W-for-Ga substitution with extra F near the interface of a-SiO₂ capping a-InGaZnO₄ (model 2), 2.5 Å into the a-InGaZnO₄ from interface 1; HISS (remark: one site in one model; includes a wider rearrangement of the stack; not checked against measurements); binding energy (positive if bound) relative to a free F atom (charge +2 before and after) 4.64 eV; binding energy (positive if bound) relative to a free F atom (Fermi level at the VBM of amorphous InGaZnO4) 1.38 eV; binding energy (positive if bound) relative to a free F atom (Fermi level at mid-gap of amorphous InGaZnO4) 3.16 eV; binding energy (positive if bound) relative to a free F atom (Fermi level at the CBM of amorphous InGaZnO4) 5.30 eV